compound & case & theory & remark & result \\
\hline
polar Pca2_1 Hf$_{0.5}$Zr$_{0.5}$O$_{2}$(001) slab between the (110) faces of two molybdenum electrodes shorted together & 8 cation planes thick, ordered alloy, bcc Mo strained to fit the film, abrupt single-domain model, polarization counted from cubic fluorite, with Nb in place of all the outermost cations and 1/2 O added for each outermost cation at its top interface, at the top electrode & TASK on r2SCAN+rVV10 geometries & the same calculation in r2SCAN+rVV10 missed its lab check; includes any change in the interface's bonding & change in the electron barrier on polarization switching (pointing away from the electrode minus toward it) 0.44 eV \\
wurtzite-phase Al$_{0.67}$Sc$_{0.33}$N(0001) layer between two platinum (111) contacts held at the same potential & 8 cation planes thick, ordered alloy with zigzag chains of the rarer cation, fcc Pt strained to fit the film, abrupt single-domain model, with 1/3 N removed for each outermost cation at its top interface, at the bottom electrode & LDA on r2SCAN+rVV10 geometries & the same calculation in r2SCAN+rVV10 missed its lab check; a band edge may be pinned at the Fermi level; includes any change in the interface's bonding & change in the electron barrier on polarization switching (pointing away from the electrode minus toward it) -0.52 eV \\
polar Pca2_1 Hf$_{0.5}$Zr$_{0.5}$O$_{2}$(001) slab between the (110) faces of two tungsten electrodes shorted together & 8 cation planes thick, ordered alloy, bcc W strained to fit the film, abrupt single-domain model, polarization counted from cubic fluorite, with 1/6 O added for each outermost cation at its top interface, at the top electrode & r2SCAN+rVV10 & this method missed its lab check; includes any change in the interface's bonding & change in the electron barrier on polarization switching (pointing away from the electrode minus toward it) -0.27 eV; change in the electron barrier on polarization switching (pointing away from the electrode minus toward it, scaled to a thick film) -0.24 eV; effective screening length -0.020 Å \\
polar Pca2_1 Hf$_{0.5}$Zr$_{0.5}$O$_{2}$(111) slab between the (0001) faces of two ruthenium electrodes shorted together & 6 cation planes thick, ordered alloy, hcp Ru strained to fit the film, abrupt single-domain model, polarization counted from cubic fluorite, with 1/2 H added for each outermost cation at its top interface, at the bottom electrode & PBEsol on r2SCAN+rVV10 geometries & the same calculation in r2SCAN+rVV10 missed its lab check; includes any change in the interface's bonding & change in the electron barrier on polarization switching (pointing away from the electrode minus toward it) -0.17 eV \\
a shorted capacitor of wurtzite Zn0.67Mg0.33O (0001) between N-ended NbN(111) electrodes & 8 cation planes thick, ordered alloy with zigzag chains of the rarer cation, rock-salt NbN strained to fit the film, abrupt single-domain model & r2SCAN+rVV10 & this method missed its lab check; an electrode reconstructed; a band edge is near the Fermi level in r2SCAN+rVV10, so carriers may spill into the film; includes any change in the interface's bonding & change in the electron barrier on polarization switching (pointing away from the electrode minus toward it) -0.21 eV; change in the electron barrier on polarization switching (pointing away from the electrode minus toward it, scaled to a thick film) -0.21 eV; effective screening length -0.011 Å \\
RuAl(001)/PbTiO$_{3}$(001)/RuAl(001) capacitor (P4mm film, Ru-terminated electrodes) under short-circuit boundary conditions & thickness 17 cation planes, terminated by PbO, RuAl in the CsCl structure strained to match the ferroelectric, abrupt junctions, single-domain state & PBEsol on r2SCAN+rVV10 geometries & the same calculation in r2SCAN+rVV10 missed its lab check; the electrode is strained by up to 8.0%; includes any change in the interface's bonding & change in the electron barrier on polarization switching (pointing away from the electrode minus toward it) -0.13 eV \\
a shorted capacitor of tetragonal (P4mm) PbTiO3 (001) between Pt(001) electrodes & 17 cation planes thick, ending in PbO, fcc Pt strained to fit the film, single domain, with Ba in place of all the outermost cations at its top interface, at the top electrode & PBEsol with a finer k-mesh on r2SCAN+rVV10 geometries & the same calculation in r2SCAN+rVV10 missed its lab check; carriers spilled into the film in r2SCAN+rVV10, so barriers and fields reflect a pinned band edge, not the interface; an interface reacted; includes any change in the interface's bonding & change in the electron barrier on polarization switching (pointing away from the electrode minus toward it) 1.38 eV \\
a shorted capacitor of wurtzite Al0.67Sc0.33N (0001) between Ti-ended TiN(111) electrodes & 8 cation planes thick, ordered alloy with zigzag chains of the rarer cation, at +2% biaxial strain, rock-salt TiN strained to fit the film, abrupt single-domain model & TASK on r2SCAN+rVV10 geometries & the same calculation in r2SCAN+rVV10 missed its lab check; includes any change in the interface's bonding & change in the electron barrier on polarization switching (pointing away from the electrode minus toward it) -1.17 eV \\
SrRuO$_{3}$/t-PbTiO$_{3}$ (P4mm)/SrRuO$_{3}$ (001) junction with SrO-terminated electrodes at zero bias (short circuit) & 17 cation planes thick, ending in TiO2, cubic perovskite SrRuO3 strained to fit the film, abrupt single-domain model, with Sn in place of all the outermost cations at its top interface, at the top electrode & PBEsol with a finer k-mesh on r2SCAN+rVV10 geometries & the same calculation in r2SCAN+rVV10 missed its lab check; sensitive to spin; a band edge is near the Fermi level in r2SCAN+rVV10, so carriers may spill into the film; carriers spilled into the film in r2SCAN+rVV10, so barriers and fields reflect a pinned band edge, not the interface; includes any change in the interface's bonding & change in the electron barrier on polarization switching (pointing away from the electrode minus toward it) 1.10 eV \\
SrRuO$_{3}$/t-BaTiO$_{3}$ (P4mm)/SrRuO$_{3}$ (001) junction with RuO$_{2}$-terminated electrodes at zero bias (short circuit) & 17 cation planes thick, ending in BaO, cubic perovskite SrRuO3 strained to fit the film, abrupt single-domain model, with Ca in place of all the outermost cations at its top interface, at the top electrode & PBEsol with a finer k-mesh on r2SCAN+rVV10 geometries & the same calculation in r2SCAN+rVV10 missed its lab check; sensitive to spin; a band edge may be pinned at the Fermi level; a band edge is near the Fermi level in r2SCAN+rVV10, so carriers may spill into the film; includes any change in the interface's bonding & change in the electron barrier on polarization switching (pointing away from the electrode minus toward it) 0.64 eV \\
wurtzite-phase AlN(0001) layer between two rhodium (001) contacts held at the same potential & thickness = 8 cation planes, misfit strain applied to the fcc Rh electrodes, abrupt interfaces and a single domain assumed & LDA on r2SCAN+rVV10 geometries & the same calculation in r2SCAN+rVV10 missed its lab check; includes any change in the interface's bonding & change in the electron barrier on polarization switching (pointing away from the electrode minus toward it) 0.08 eV \\
a shorted capacitor of wurtzite Al0.67Sc0.33N (0001) between Zr-ended ZrB2(0001) electrodes & 8 cation planes thick, ordered alloy with zigzag chains of the rarer cation, AlB2-type ZrB2 strained to fit the film, abrupt single-domain model & LDA on r2SCAN+rVV10 geometries & the same calculation in r2SCAN+rVV10 missed its lab check; carriers spilled into the film in r2SCAN+rVV10, so barriers and fields reflect a pinned band edge, not the interface; includes any change in the interface's bonding & change in the electron barrier on polarization switching (pointing away from the electrode minus toward it) -1.28 eV \\
a shorted capacitor of polar (Pca21) Hf0.5Zr0.5O2 (001) between Ti-ended TiN(111) electrodes & 8 cation planes thick, ordered alloy, rock-salt TiN strained to fit the film, abrupt single-domain model, polarization counted from cubic fluorite, with 1/6 O removed for each outermost cation at its top interface, at the top electrode & TASK on r2SCAN+rVV10 geometries & the same calculation in r2SCAN+rVV10 missed its lab check; a band edge is near the Fermi level in r2SCAN+rVV10, so carriers may spill into the film; includes any change in the interface's bonding & change in the electron barrier on polarization switching (pointing away from the electrode minus toward it) 0.72 eV \\
wurtzite Al$_{0.67}$Sc$_{0.33}$N(0001) sandwiched between short-circuited Hf(0001) electrodes & single-domain film 8 cation planes thick, less abundant cation ordered in zigzag chains, hexagonal close-packed hafnium strained to match the film & r2SCAN+rVV10 & this method missed its lab check; an interface reacted; a band edge is near the Fermi level in r2SCAN+rVV10, so carriers may spill into the film; includes any change in the interface's bonding & change in the electron barrier on polarization switching (pointing away from the electrode minus toward it) -0.74 eV; change in the electron barrier on polarization switching (pointing away from the electrode minus toward it, scaled to a thick film) -0.72 eV; effective screening length -0.030 Å \\
TiN(110)/w-AlN(0001)/TiN(110) heterostructure under short-circuit boundary conditions & 8 cation monolayers, single-domain state, abrupt contacts to rs-TiN strained onto the film & LDA on r2SCAN+rVV10 geometries & the same calculation in r2SCAN+rVV10 missed its lab check; the electrode is strained by up to 6.0%; includes any change in the interface's bonding & change in the electron barrier on polarization switching (pointing away from the electrode minus toward it) 1.40 eV \\
a shorted capacitor of wurtzite GaN (0001) between MoSi2(110) electrodes & 8 cation planes thick, tetragonal MoSi2 strained to fit the film, single domain & RPBE on r2SCAN+rVV10 geometries & the same calculation in r2SCAN+rVV10 missed its lab check; the electrode is strained by up to 5.8%; an electrode reconstructed; an interface reacted; includes any change in the interface's bonding & change in the electron barrier on polarization switching (pointing away from the electrode minus toward it) -0.59 eV \\
WSi$_{2}$(110)/w-AlN(0001)/WSi$_{2}$(110) heterostructure under short-circuit boundary conditions & 8 cation planes thick, tetragonal WSi2 strained to fit the film, abrupt single-domain model & PBEsol on r2SCAN+rVV10 geometries & the same calculation in r2SCAN+rVV10 missed its lab check; an electrode reconstructed; includes any change in the interface's bonding & change in the electron barrier on polarization switching (pointing away from the electrode minus toward it) -0.31 eV \\
short-circuited Rh(001)/BaTiO$_{3}$(001)/Rh(001) capacitor with a tetragonal P4mm film & 17 cation planes thick, ending in TiO2, fcc Rh strained to fit the film, abrupt single-domain model & PBEsol with a finer k-mesh on r2SCAN+rVV10 geometries & the same calculation in r2SCAN+rVV10 missed its lab check; carriers spilled into the film in r2SCAN+rVV10, so barriers and fields reflect a pinned band edge, not the interface; includes any change in the interface's bonding & change in the electron barrier on polarization switching (pointing away from the electrode minus toward it) 0.46 eV \\
shorted parallel-plate capacitor made of (0001)-oriented WZ Al$_{0.67}$Sc$_{0.33}$N and (111)-oriented, nitrogen-terminated NbN electrodes & film thickness 8 cation planes, less abundant cation ordered in zigzag chains, rock-salt-structured NbN strained in-plane to match the film, atomically sharp interfaces, single-domain state & LDA on r2SCAN+rVV10 geometries & the same calculation in r2SCAN+rVV10 missed its lab check; the electrode is strained by up to 5.0%; an electrode reconstructed; includes any change in the interface's bonding & change in the electron barrier on polarization switching (pointing away from the electrode minus toward it) 0.12 eV \\
short-circuited Pt(001)/BaTiO$_{3}$(001)/Pt(001) capacitor with a tetragonal P4mm film & 9 cation planes thick, ending in BaO, fcc Pt strained to fit the film, abrupt single-domain model & RPBE on r2SCAN+rVV10 geometries & the same calculation in r2SCAN+rVV10 missed its lab check; the film is so thin that its interfaces distort its middle; includes any change in the interface's bonding & change in the electron barrier on polarization switching (pointing away from the electrode minus toward it) -0.22 eV \\
shorted parallel-plate capacitor made of (0001)-oriented WZ GaN and (111)-oriented, nitrogen-terminated TaN electrodes & 8 cation monolayers, single-domain state, abrupt contacts to rs-TaN strained onto the film & PBEsol with a finer k-mesh on r2SCAN+rVV10 geometries & the same calculation in r2SCAN+rVV10 missed its lab check; an electrode reconstructed; includes any change in the interface's bonding & change in the electron barrier on polarization switching (pointing away from the electrode minus toward it) 0.30 eV \\
short-circuited HfN(111)/Hf$_{0.5}$Zr$_{0.5}$O$_{2}$(001)/HfN(111) capacitor with a polar Pca2_1 film and Hf-terminated electrodes & d = 8 cation planes, ordered cation sublattice, B1-phase HfN strained to be commensurate with the film, one domain, abrupt junctions, P referred to the cubic fluorite parent phase & PBEsol with a finer k-mesh on r2SCAN+rVV10 geometries & the same calculation in r2SCAN+rVV10 missed its lab check; the electrode is strained by up to 5.3%; includes any change in the interface's bonding & change in the electron barrier on polarization switching (pointing away from the electrode minus toward it) 0.28 eV \\
wurtzite-phase ZnO(0001) layer between two gold (111) contacts held at the same potential & thickness = 8 cation planes, misfit strain applied to the fcc Au electrodes, abrupt interfaces and a single domain assumed & RPBE on r2SCAN+rVV10 geometries & the same calculation in r2SCAN+rVV10 missed its lab check; an electrode reconstructed; carriers spilled into the film in r2SCAN+rVV10, so barriers and fields reflect a pinned band edge, not the interface; includes any change in the interface's bonding & change in the electron barrier on polarization switching (pointing away from the electrode minus toward it) 0.49 eV \\